Calculated properties

crystal, symmetry, system, theory, CBM depth below vacuum [eV], observed
chalcopyrite CuGaSe2 (1 1 0), -, "outermost layer CuGaSe2, subsurface CuGaSe2, from the bulk band edges", HSE06, 4.28, CuGaSe2 (I-42d): electron affinity 4 eV
O6Ta3Ti (10-11), "R-3, No. 148", "outermost layer O, subsurface O and Ta, from the bulk band edges", HSE06, 3.47, -
BaN2V (0 2 1), "Cmce, No. 64", "outermost layer VN2, subsurface BaV, from the bulk band edges", HSE06, 1.90, -
Cs2MoS4 (1 0 0), "Pnma, No. 62", "outermost layer CsS, subsurface CsS2, from the bulk band edges", r²SCAN+rVV10, 3.33, -
Ca3MgTe4 (0 1 0), "Cmmm, No. 65", "outermost layer CaMgTe2, subsurface Ca2Te2, from the bulk band edges", HSE06, 2.98, -
Rb2Nb6VCl18, R-3, "(10-11) surface, ending in Cl over 2 Cl, from the bulk band edges", HSE06, 3.77, -
B2InO6Y (0001), "R-3, No. 148", "outermost layer half a layer of In, subsurface BO3, from the bulk band edges", HSE06, 1.55, -
ordered CuIn0.5Ga0.5O2 (01-11), "P-3m1, No. 164", "outermost layer half a layer of Ga, subsurface O, from the bulk band edges", r2SCAN, 3.58, -
LiNbF6, R-3, "(01-12) surface, ending in F over 2 F, from the bulk band edges", r2SCAN, 4.74, -
post-perovskite MgGeO3, Cmcm, "(001) surface, ending in half a plane of MgO over O, from the bulk band edges", HSE06, 5.88, -
inverse spinel Ga2MgO4 (1 0 0), "P4122, No. 91", "outermost layer half a layer of Ga2O4, subsurface MgGa3O4, from the bulk band edges", r2SCAN, 4.28, -
CaP7, P21/c, "(10-2) surface, ending in CaP over 2 P, from the bulk band edges", HSE06, 3.12, -
AlSe3Si (0001), "P-31m, No. 162", "outermost layer 3 Se, subsurface Si, from the bulk band edges", HSE06, 3.79, -
6H-Ba3O9Ru2Y (0001), -, "outermost layer half a layer of Y, subsurface 3 O, from the bulk band edges", r2SCAN, 1.50, -
AlCl3 (0 0 1), "C2/m, No. 12", "outermost layer 3 Cl, subsurface 2 Al, from the bulk band edges", r²SCAN+rVV10, 2.31, -
Pb2UTeO8, P21/c, "(010) surface, ending in O over Pb, from the bulk band edges", r2SCAN, 4.56, -
CuGaSiSe4, I-4, "(110) surface, ending in half a plane of SiSe2 over CuGaSe2, from the bulk band edges", HSE06, 3.87, -
monoclinic NaS2Sb (0 1 0), -, "outermost layer Na, subsurface Sb, from the bulk band edges", HSE06, 3.11, -
Al2As4Ba3 (0 1 1), "Pnma, No. 62", "outermost layer Ba, subsurface As, from the bulk band edges", r²SCAN+rVV10, 2.37, -
NaNbO2F2, P21/c, "(100) surface, ending in F over Na, from the bulk band edges", r2SCAN, 3.51, -
BeHgS2 (1 1 0), "Pna21, No. 33", "outermost layer Hg, subsurface S, from the bulk band edges", HSE06, 4.03, -
thortveitite-type O7Si2Y2 (1 1 0), -, "outermost layer 2 O, subsurface Y, from the bulk band edges", r2SCAN, 1.59, -
C20H32CdN4O6S2 (1 0 1), "P-1, No. 2", "outermost layer O (out of OH2S), subsurface H, H (out of CH3), CH2 (out of CH3), H2S (out of OH2S) and N, from the bulk band edges", HSE06, 2.85, -
F6PdSrZn (10-11), "P312, No. 149", "outermost layer F, subsurface F and Pd, from the bulk band edges", r2SCAN, 4.38, -
CoP3Si3 (1 0 0), "P21, No. 4", "outermost layer half a layer of Si, subsurface 2 P, Si and Si, from the bulk band edges", r2SCAN, 4.04, -
chalcocyanite (CuO4S), -, "(1 1 0) surface, outermost layer O, subsurface 2 O, from the bulk band edges", HSE06, 5.54, -
BaCuO5Y2 (0 0 1), "Pnma, No. 62", "outermost layer Ba, subsurface O, from the bulk band edges", HSE06, 1.07, -
orthorhombic LaScO3, Pnma, "(010) surface, ending in half a plane of LaO over O, from the bulk band edges", r2SCAN, 0.08, -
groatite (CaH2Mn2NaO12P3), -, "(0 1 0) surface, outermost layer half a layer of H4O4, subsurface Na, from the bulk band edges", r²SCAN+U, 1.62, -
MgSeO3·2H2O (0 1 1), "P21/c, No. 14", "outermost layer OH (out of O2H), subsurface 2 H, O (out of O2H) and O, from the bulk band edges", HSE06, 0.82, -
MnO4Ti (0 1 0), "P21/c, No. 14", "outermost layer 2 O, subsurface MnTi, from the bulk band edges", HSE06, 6.19, -
BaCuO2 (0 0 1), "Cmcm, No. 63", "outermost layer BaCuO2, subsurface BaCuO2, pattern: 2 of 2 that end so, from the bulk band edges", HSE06, 1.07, -